amorphous Fe81B10P9 was studied in DFT-r2SCAN (remark: a learned potential made the glass), where its density ρ equals 7.24 g cm⁻³.